Computed values

crystal & symmetry & theory & result \\
\hline
GaAg$_{2}$Y$_{3}$ & P-3m1 & r2SCAN & hyperbolic window width 0.00 eV; average imaginary part of the interband relative permittivity (800–2500 nm) 23 \\
Au$_{2}$Ag$_{2}$Ge & C2/m & r2SCAN & calculated E$_{g}$ 0.0 eV \\
Ni$_{3}$Ti$_{2}$Mg & P4/mmm & r2SCAN & heat of formation -0.3 eV per atom \\
C$_{9}$H$_{12}$N$_{2}$O$_{7}$S & P-1 & r2SCAN+rVV10 & electron DOS effective mass 12 m_e; 300 K effective density of conduction-band states N$_{C}$ 1.1e+21 cm^-3; splitting between the lowest and second-lowest conduction bands 0.28 eV; hole mass 13 m_e; density of states effective mass of holes 12 m_e; 300 K effective density of valence-band states N$_{V}$ 9.8e+20 cm^-3 \\